Calculations on full-Heusler Co<sub>2</sub>FeGa with r2SCAN yield a Co 3d contribution to N(E<sub>F</sub>) in states per eV per Co atom of 0.44, a Fe 3d contribution to N(E<sub>F</sub>) in states per eV per Fe atom of 0.13, a Ga 4s contribution to N(E<sub>F</sub>) in states per eV per Ga atom of 0.031 and a Ga 4p contribution to N(E<sub>F</sub>) in states per eV per Ga atom of 0.20.
Calculations on C<sub>14</sub>H<sub>24</sub>N<sub>6</sub>O<sub>12</sub>S<sub>2</sub>Zn (P-1, No. 2) with r2SCAN+rVV10 yield an electron band mass of 13.00 m_e.
Calculations on Ag5 Ca2 Zn1 (Cmcm, No. 63) with r2SCAN yield an average QTAIM charge of Ca of 1.42 e, an average QTAIM charge of Ag of -0.49 e and an average QTAIM charge of Zn of -0.38 e.
Calculations on Ba4 Cu1 O12 Re2 (C2/m, No. 12) with r2SCAN+U yield an O 2p electron count per atom (filled states) of 5.0 and a normalized first moment of the occupied O 2p projected density of states about the VBM of -2.29 eV.